Simulation summary

With LDA, we obtain for a sheet of ReAg2Cl6 (R-3) (2 layers) an electron affinity χ of 5.88 eV.

With PBEsol, we obtain for Nb₂O₅(010) surface (Pmmn) (d_slab = 19.3 Å) an electron affinity χ of 4.59 eV. Experiment gives Nb2O5 (phase not stated) an electron affinity of 4.25 eV.

With PBEsol, we obtain for monoclinic Sc₂O₃(100) surface (d_slab = 10.8 Å) an electron affinity χ of 2.47 eV.

Calculations on MgZnF₄(100) surface (Cmmm) (d_slab = 6.5 Å) with HSE06@PBE yield an electron affinity χ of 3.98 eV.

Calculations on a freestanding sheet of Al₂TeSe (R3m) (N = 2 layers) with PBE+D3(BJ) yield an electron affinity χ of 3.88 eV.

With PBE+D3(BJ), we obtain for a sheet of WMoS4 (C2/m) (2 layers) an electron affinity χ of 4.09 eV.

With rev-vdW-DF2, we obtain for a sheet of WSeTe (P63mc) (2 layers) (remark: doubtful) an electron affinity χ of 4.68 eV.

Calculations on PbSb2O6-type SrSb₂O₆(11-20) surface (P-31m) (d_slab = 10.7 Å) with HSE06 yield an electron affinity χ of 4.79 eV.